Sc2InN3 (P-3m1), no spin by r2SCAN -> ΔH_f -1.4 eV per atom